Computed values

orthorhombic magnesium iridium platinum boride (MgIrPtB) [Amm2, #38] by r2SCAN meta-GGA => unscreened Drude plasma energy 5.22 eV, minimum Drude plasma frequency over polarization directions 3.84 eV, ħω of the lowest plasmon 16.60 eV, fraction of incident sunlight absorbed by an opaque specimen 45 %, luminous transmittance T_lum for a 10 nm thin film 27 %, hyperbolic spectral bandwidth Δ(ħω) 0.00 eV
monoclinic Hf8ON2 [C2/m, #12] by r2SCAN meta-GGA => unscreened Drude plasma energy 2.52 eV, minimum Drude plasma frequency over polarization directions 2.44 eV, ħω of the lowest plasmon 17.92 eV, fraction of incident sunlight absorbed by an opaque specimen 48 %, luminous transmittance T_lum for a 10 nm thin film 29 %, hyperbolic spectral bandwidth Δ(ħω) 0.00 eV
monoclinic Ca4ZnIn intermetallic [C2/c, #15] by r2SCAN meta-GGA => unscreened Drude plasma energy 2.22 eV, minimum Drude plasma frequency over polarization directions 1.34 eV, ħω of the lowest plasmon 10.27 eV, LSPR quality factor −ε′/ε″ (λ = 633 nm) 1.1, fraction of incident sunlight absorbed by an opaque specimen 34 %, luminous transmittance T_lum for a 10 nm thin film 45 %
orthorhombic ZrRuRhZn intermetallic [Pmmm, #47] by r2SCAN meta-GGA => unscreened Drude plasma energy 4.67 eV, minimum Drude plasma frequency over polarization directions 4.33 eV, ħω of the lowest plasmon 13.61 eV, fraction of incident sunlight absorbed by an opaque specimen 46 %, luminous transmittance T_lum for a 10 nm thin film 18 %, hyperbolic spectral bandwidth Δ(ħω) 0.00 eV
tetragonal yttrium nickel phosphide (YNi2P2) [P4/nmm, #129] by r2SCAN meta-GGA => unscreened Drude plasma energy 3.99 eV, minimum Drude plasma frequency over polarization directions 3.06 eV, ħω of the lowest plasmon 18.87 eV, fraction of incident sunlight absorbed by an opaque specimen 45 %, luminous transmittance T_lum for a 10 nm thin film 26 %, hyperbolic spectral bandwidth Δ(ħω) 0.00 eV
tetragonal Ca2Ir4Ge3As [P-4m2, #115] by r2SCAN meta-GGA => unscreened Drude plasma energy 3.82 eV, minimum Drude plasma frequency over polarization directions 2.22 eV, ħω of the lowest plasmon 18.57 eV, LSPR quality factor −ε′/ε″ (λ = 633 nm) 0.33, fraction of incident sunlight absorbed by an opaque specimen 42 %, luminous transmittance T_lum for a 10 nm thin film 31 %
tetragonal ScPt2Zn intermetallic [I4/mmm, #139] by r2SCAN meta-GGA => unscreened Drude plasma energy 5.50 eV, minimum Drude plasma frequency over polarization directions 3.65 eV, ħω of the lowest plasmon 13.02 eV, LSPR quality factor −ε′/ε″ (λ = 633 nm) 0.11, fraction of incident sunlight absorbed by an opaque specimen 40 %, luminous transmittance T_lum for a 10 nm thin film 24 %
orthorhombic Ba3Cu3Ga8 intermetallic [Immm, #71] by r2SCAN meta-GGA => unscreened Drude plasma energy 3.18 eV, minimum Drude plasma frequency over polarization directions 2.96 eV, ħω of the lowest plasmon 11.41 eV, LSPR quality factor −ε′/ε″ (λ = 633 nm) 0.01, fraction of incident sunlight absorbed by an opaque specimen 42 %, luminous transmittance T_lum for a 10 nm thin film 20 %
cubic Ta6IrSn intermetallic [Pm-3, #200] by r2SCAN meta-GGA => unscreened Drude plasma energy 3.17 eV, ħω of the lowest plasmon 21.16 eV, LSPR quality factor −ε′/ε″ (λ = 633 nm) 0.13, fraction of incident sunlight absorbed by an opaque specimen 38 %, luminous transmittance T_lum for a 10 nm thin film 15 %, average imaginary part of the interband relative permittivity (800–2500 nm) 44
PuPt2 [Fd-3m] by r2SCAN meta-GGA => unscreened Drude plasma energy 3.41 eV, ħω of the lowest plasmon 13.79 eV, fraction of incident sunlight absorbed by an opaque specimen 40 %, luminous transmittance T_lum for a 10 nm thin film 18 %, average imaginary part of the interband relative permittivity (800–2500 nm) 46
rhombohedral Sr3Ag2Al7 intermetallic [R-3m, #166] by r2SCAN meta-GGA => unscreened Drude plasma energy 4.52 eV, minimum Drude plasma frequency over polarization directions 3.67 eV, ħω of the lowest plasmon 11.94 eV, LSPR quality factor −ε′/ε″ (λ = 633 nm) 0.37, fraction of incident sunlight absorbed by an opaque specimen 36 %, luminous transmittance T_lum for a 10 nm thin film 23 %
orthorhombic rhodium germanide (Rh3Ge2) [Cmcm, #63] by r2SCAN meta-GGA => unscreened Drude plasma energy 3.36 eV, minimum Drude plasma frequency over polarization directions 2.37 eV, ħω of the lowest plasmon 21.29 eV, fraction of incident sunlight absorbed by an opaque specimen 44 %, luminous transmittance T_lum for a 10 nm thin film 22 %, hyperbolic spectral bandwidth Δ(ħω) 0.00 eV
tetragonal CoPdAu intermetallic [P4/nmm, #129] by r2SCAN meta-GGA => unscreened Drude plasma energy 5.89 eV, minimum Drude plasma frequency over polarization directions 5.63 eV, LSPR quality factor −ε′/ε″ (λ = 633 nm) 0.70, fraction of incident sunlight absorbed by an opaque specimen 30 %, luminous transmittance T_lum for a 10 nm thin film 26 %, hyperbolic spectral bandwidth Δ(ħω) 0.00 eV
tetragonal SrCaZn intermetallic [P4/mmm, #123] by r2SCAN meta-GGA => unscreened Drude plasma energy 4.01 eV, ħω of the lowest plasmon 9.38 eV, LSPR quality factor −ε′/ε″ (λ = 633 nm) 1.4, fraction of incident sunlight absorbed by an opaque specimen 31 %, luminous transmittance T_lum for a 10 nm thin film 55 %, hyperbolic spectral bandwidth Δ(ħω) 0.00 eV
tetragonal Ca2Ni4GeP3 [P-4m2, #115] by r2SCAN meta-GGA => unscreened Drude plasma energy 4.64 eV, minimum Drude plasma frequency over polarization directions 4.00 eV, ħω of the lowest plasmon 17.59 eV, LSPR quality factor −ε′/ε″ (λ = 633 nm) 0.38, fraction of incident sunlight absorbed by an opaque specimen 42 %, luminous transmittance T_lum for a 10 nm thin film 43 %
cubic MnPd6Cu intermetallic [Fm-3m, #225] by r2SCAN meta-GGA => unscreened Drude plasma energy 5.64 eV, minimum Drude plasma frequency over polarization directions 5.50 eV, ħω of the lowest plasmon 7.93 eV, LSPR quality factor −ε′/ε″ (λ = 633 nm) 0.51, fraction of incident sunlight absorbed by an opaque specimen 30 %, luminous transmittance T_lum for a 10 nm thin film 22 %